| Crystal | System | Method | Remark | Result |
|---|---|---|---|---|
| gas-phase oxidative addition of HI to Ni(CO)3 to form NiHI(CO)3 | - | ωB97X-D3(BJ) | the path may end in a higher isomer of the product | q(Ni) (Hirshfeld, product) -0.03 e |
| gas-phase insertion Ni(tmeda)Cl2 + SiH2 → Ni(SiH2Cl)(tmeda)Cl | tmeda: tetramethylethylenediamine | ωB97X-D3(BJ) | - | q(Ni) (Hirshfeld, product) -0.03 e; q(Si) (Hirshfeld, product) 0.15 e |